First-principles data

With r2SCAN meta-GGA, we obtain for CaPd2AsP3 (Imm2) a density of 5.032 g/cm³, a mean distance to the nearest neighbour of 2.377 Å, a lattice constant a of 5.459 Å, a lattice constant b of 7.062 Å, a lattice constant c of 7.203 Å and a mean distance from P to its 4 nearest neighbours of 2.298 Å. With r2SCAN meta-GGA, we obtain for rhombohedral HfTeH₂ (R3m, rhombohedral) a density of 9.300 g/cm³, a mean distance to the nearest neighbour of 2.241 Å, a lattice constant a of 3.575 Å, a lattice constant c of 14.91 Å and a mean distance from the Te site to its 14 nearest neighbours of 3.065 Å. Calculations on rhombohedral Hf₂V₃Mn (R3̄m, rhombohedral) with r2SCAN meta-GGA yield a density of 10.07 g/cm³, a mean distance to the nearest neighbour of 2.603 Å, a lattice constant a of 5.238 Å, a lattice constant c of 11.75 Å and a mean distance from the Hf site to its 16 nearest neighbours of 3.020 Å. Calculations on tetragonal MgYZn₂Hg (I4̄m2, tetragonal) with r2SCAN meta-GGA yield a density of 7.273 g/cm³, a mean distance to the nearest neighbour of 2.678 Å, a lattice constant a of 4.124 Å, a lattice constant c of 11.94 Å and a mean distance from the Hg site to its 8 nearest neighbours of 2.823 Å. Calculations on monoclinic In₂SbAlP₃As (Pm, monoclinic) with DFT (PBEsol) yield a density of 4.563 g/cm³, a mean distance to the nearest neighbour of 2.468 Å, a lattice constant a of 6.792 Å, a lattice constant b of 4.173 Å, a lattice constant c of 7.641 Å and a β of the conventional cell of 113.4 °. With r2SCAN meta-GGA, we obtain for tetragonal PtZn₂ (I4/mmm, tetragonal) a density of 12.52 g/cm³, a mean distance to the nearest neighbour of 2.657 Å, a lattice constant a of 2.828 Å, a lattice constant c of 10.81 Å and a mean distance from the Zn site to its 12 nearest neighbours of 2.749 Å. With r2SCAN meta-GGA, we obtain for tetragonal Rh₂FeAl (P4/mmm, tetragonal) a density of 9.010 g/cm³, a mean distance to the nearest neighbour of 2.585 Å, a lattice constant a of 4.225 Å, a lattice constant c of 2.980 Å and a mean distance from the Fe site to its 8 nearest neighbours of 2.585 Å. With r2SCAN meta-GGA, we obtain for cubic CaZnAg₄ (F4̄3m, cubic) a density of 7.492 g/cm³, a mean distance to the nearest neighbour of 2.914 Å, a lattice constant a of 7.808 Å and a mean distance from the Zn site to its 16 nearest neighbours of 3.272 Å. Calculations on CuAl5 (P-1) with DFT (PBEsol) yield a density of 3.615 g/cm³, a mean distance to the nearest neighbour of 2.721 Å, a lattice constant a of 2.794 Å, a lattice constant b of 4.788 Å, a lattice constant c of 7.309 Å and a mean distance from the Cu site to its 12 nearest neighbours of 2.755 Å. Calculations on tetragonal TiPdPtAu (I4̄m2, tetragonal) with r2SCAN meta-GGA yield a density of 14.64 g/cm³, a mean distance to the nearest neighbour of 2.792 Å, a lattice constant a of 3.976 Å, a lattice constant c of 7.839 Å and a mean distance from the Pt site to its 12 nearest neighbours of 2.798 Å. Calculations on tetragonal Ca₄AlAs (P4/mmm, tetragonal) with r2SCAN meta-GGA yield a density of 2.256 g/cm³, a mean distance to the nearest neighbour of 3.151 Å, a lattice constant a of 5.169 Å, a lattice constant c of 7.225 Å and a mean distance from the Al site to its 8 nearest neighbours of 3.149 Å. With r2SCAN meta-GGA, we obtain for rhombohedral La₂Co₃Ge (R3̄m, rhombohedral) a density of 8.680 g/cm³, a mean distance to the nearest neighbour of 2.588 Å, a lattice constant a of 5.510 Å, a lattice constant c of 11.51 Å and a mean distance from the Co site to its 12 nearest neighbours of 2.852 Å.